Simulation summary

According to r2SCAN+rVV10, a surface N atom (bonded to 3 Al, and to Ti of the adsorbate; 0.1 Å above the adsorbate-free surface's top heavy atom) beside the adsorbed product of the step TiCl4 → TiCl3* + Cl* on AlN(10-10) (clean surface) (1.08 nm⁻² coverage) (remark: the product may have lower forms) has a smallest bonded N–Al distance of 1.85 angstrom, a longest N–Al bond length of 1.98 angstrom and a d(N–Ti_ads) of 2.13 angstrom.